Calculations on tetragonal MgHgCd2Se4 in I-42m, no. 121 with r2SCAN+rVV10 with HSE06 band edges yield a p type limit above valence band of 0.13 eV and a n type limit below conduction band of -0.30 eV.

With DFT (r2SCAN), we obtain for rhombohedral Co4ZnSi3(01-12) surface in R3, no. 146 (outermost layer Si, subsurface CoSi and, on the other side, outermost layer Zn, subsurface CoSi) a mean surface energy of 2.20 J/m² and a mean tensile surface stress averaged over directions of 2.4 N/m.

With r2SCAN with HSE06 band edges, we obtain for Nb on Mo's site in RbNdMo2O8 in Pbcn (remark: further charges may be stable; 4f levels left out) a transition level above valence band (+1/-1) of 1.51 eV and a transition level below conduction band (+1/-1) of 3.62 eV.

Calculations on orthorhombic TlOCl in Pmmn, no. 59 with r2SCAN+rVV10 yield an exfoliation energy of 13.5 meV/Å², an exfoliation energy of 35 meV/atom and a layer ionisation energy of 7.83 eV.

Calculations on Co on Ge's site in Ca2Ge3O8 in C2/m (site 2a at 0 0 0, in the growth that favours it most) with r2SCAN with HSE06 band edges yield a formation energy with Fermi level in mid gap of 0.47 eV.

With DFT (r2SCAN), we obtain for tetragonal BaNd2CoS5(101) surface in I4/mcm, no. 140 (outermost layer a half layer of S, subsurface Nd) a surface energy of 0.8 J/m2.

With r2SCAN+rVV10, we obtain for NaNbCl6 in P21/c an energy above hull of 0.0 meV/atom, a cohesive energy of 3.70 eV/atom and a density of 2.72 g/cm³.

With r2SCAN+rVV10 with HSE06 band edges, we obtain for Co incorporated on the Sb sublattice (CoSb) in monoclinic BaSb2Se4 in P21/c, no. 14 (site 4e at 0.4 0.03 0.59) an emission width at 300 K (electron capture at charge 0) of 0.43 eV.

With hybrid DFT (HSE06), we obtain for tetragonal SrCuSF(100) surface in P4/nmm, no. 129 (outermost layer SrCuSF, subsurface SrCuSF, from the bulk band edges) an ionization energy of 4.1 eV.

Calculations on monoclinic SrTeO3 in P21/c, no. 14 with DFT (r2SCAN) yield a nearest neighbours (Te–O) of 1.86 Å and a nearest neighbours (Sr–O) of 2.53 Å.

With hybrid DFT (HSE06), we obtain for Ca incorporated on the Zr sublattice adjacent to Ta incorporated on the Zr sublattice (CaZr–TaZr) in monoclinic ZrO2 in P21/c, no. 14 (remark: the host may rearrange around Ca_Zr–Ta_Zr(+1); the host may rearrange around Ca_Zr(0)) a binding energy (positive if they attract) (Fermi level at the host's own trapped hole's level) of 0.18 eV.

With r2SCAN+rVV10, we obtain for the (20-1) surface of CrTi2S6 in C2/m (ending in 3 S over CrTi2) an outer atoms move out from slab middle (S) of 0.04 Å.

With r2SCAN with HSE06 band edges, we obtain for Al incorporated on the Pb sublattice (AlPb) in orthorhombic Rb2Li14Pb3O14 in Immm, no. 71 (site 2c at 0.5 0.5 0, in the growth that favours it most) a formation energy with Fermi level in mid gap of 1.55 eV.

With r2SCAN+rVV10, we obtain for trigonal CrSeS in P-3m1, no. 164 a layer thickness between outermost nuclei of 3.03 Å, a layer strain when freed of -0.2 %, a layer spacing in the crystal of 6.26 Å and a shortest contact between layers of 3.58 Å.

Calculations on a self-trapped electron polaron in orthorhombic SnB4O7 in Pmn21, no. 31 with DFT (r2SCAN) yield a level below conduction band of 1.71 eV, a distortion energy of 1.71 eV and a hopping barrier of 0.00 eV.

Calculations on a native Ge interstitial (Ge_i) in trigonal Ge3SiO8 in P3221, no. 154 with r2SCAN with HSE06 band edges (remark: further charges may be stable) yield a transition level above valence band (+4/+3) of 0.98 eV, a transition level below conduction band (+4/+3) of 4.87 eV, a transition level above valence band (+3/+2) of 1.08 eV, a transition level below conduction band (+3/+2) of 4.77 eV, a transition level above valence band (+2/0) of 3.24 eV and a transition level below conduction band (+2/0) of 2.61 eV.

With DFT (r2SCAN), we obtain for cubic PtSnTe(110) surface in P213, no. 198 (outermost layer a half layer of Sn, subsurface Pt2SnTe, from the bulk band edges) an electron affinity of 4.5 eV.

Calculations on Ca incorporated on the Ga sublattice adjacent to a Ga vacancy (CaGa–VGa) in β-Ga2O3 with hybrid DFT (HSE06) (remark: Ca_Ga–v_Ga(+3) can rearrange into a lower defect; the host may rearrange around Ca_Ga–v_Ga(+3); Ca_Ga–v_Ga can rearrange into a lower defect) yield a metastable transition level above valence band (+3/+2) of 0.53 eV and a metastable transition level below conduction band (+3/+2) of 3.65 eV.

With DFT (r2SCAN), we obtain for the (010) surface of MAB phase Mn2AlB2 in Cmmm (ending in half a plane of Al over Mn) a surface energy of 2.0 J/m2.

Calculations on Ti incorporated on the Si sublattice (TiSi) in cubic Si3N4 (site 8a at 0.12 0.12 0.12) with r2SCAN with HSE06 band edges yield an emission width at 300 K (hole capture at charge -1) of 0.67 eV.

Calculations on La incorporated on the Hf sublattice adjacent to Y incorporated on the Zr sublattice (LaHf–YZr) in monoclinic HfZrO4 in Pc, no. 7 (an ordered alloy) with DFT (r2SCAN) (remark: the host may rearrange around La_Hf–Y_Zr(+2); the host may rearrange around La_Hf–Y_Zr(+1)) yield a transition level above valence band (+2/+1) of -0.07 eV.

With DFT (r2SCAN), we obtain for a neutral O vacancy (VO) in orthorhombic Lu2Cu2O5 in Pna21, no. 33 (site 4a at 0.12 0.33 0.16, O-rich) a unrelaxed formation energy of 3.83 eV and a change of net moment of 2 μB.

Calculations on a random alloy of Sr3Si0.75Ge0.25O in Pnma with hybrid DFT (HSE06) yield a calculated band gap of 0.7 eV.

With hybrid DFT (HSE06), we obtain for B incorporated on the Ga sublattice adjacent to O incorporated on the As sublattice (BGa–OAs) in GaAs (remark: B_Ga–O_As(-3) has rearranged away from the named sites; shallow levels aren't counted) a lowest stable charge of -3 e.

With r2SCAN+rVV10 with HSE06 band edges, we obtain for P incorporated on the Si sublattice (PSi) in monoclinic SiSeS in P21/c, no. 14 a transition level above valence band (+1/0) of 1.92 eV, a transition level below conduction band (+1/0) of 1.78 eV, a transition level above valence band (0/-1) of 2.05 eV and a transition level below conduction band (0/-1) of 1.64 eV.

Calculations on the (10-10) surface of MgCdTe2 in P3m1 (ending in MgTe over CdTe, from the bulk band edges) with hybrid DFT (HSE06) yield an electron affinity of 3.8 eV.

With DFT (r2SCAN), we obtain for B on C's site next to Ge on C's site in C in Fd-3m a lowest energy found relative to the nearest pair (charge -1, 2.52 Å apart) of -1.06 eV, a lowest energy found relative to the nearest pair (charge -1, 2.95 Å apart) of -1.08 eV and a lowest energy found relative to the nearest pair (charge -1, 3.56 Å apart) of -0.98 eV.

Calculations on O incorporated on the F sublattice (OF) in rhombohedral LiSbF6 in R-3, no. 148 (in the growth that favours it most) with r2SCAN with HSE06 band edges yield a formation energy with Fermi level at valence band top (charge +1) of 0.01 eV, a formation energy with Fermi level at valence band top (charge 0) of 1.99 eV and a formation energy with Fermi level at valence band top (charge -1) of 7.09 eV.

With DFT (r2SCAN), we obtain for monoclinic CaGa2O4(001) surface (outermost layer 2 O, subsurface O, O, CaGa, CaGa, Ga, Ga, O, O, 2 O, 2 O, O, O, Ga, Ga, CaGa and Ga) a surface energy of 1.5 J/m2.

Calculations on Sb on Ge's site next to a vacancy of Ge in rutile GeO2 in P42/mnm with PBE0 (remark: the host may rearrange around Sb_Ge–v_Ge(+1); v_Ge(0) can rearrange into a lower defect; the host may rearrange around v_Ge(0); v_Ge can rearrange into a lower defect) yield a binding energy (positive if they attract) (Sb_Ge(+1) + v_Ge(0) → Sb_Ge–v_Ge(+1)) of 0.67 eV.

Calculations on Ge on Sn's site in rutile SnO2 in P42/mnm (in the growth that favours it most) with r2SCAN with HSE06 band edges yield a formation energy with Fermi level at valence band top (charge +2) of 0.46 eV, a formation energy with Fermi level at valence band top (charge +1) of 0.07 eV and a formation energy with Fermi level at valence band top (charge 0) of 0.42 eV.

With DFT (r2SCAN), we obtain for orthorhombic CaRhIn4(101) surface in Pmma, no. 51 (outermost layer Ca, subsurface In and, on the other side, outermost layer In, subsurface Ca) a mean surface energy of 0.91 J/m² and a mean tensile surface stress averaged over directions of 0.8 N/m.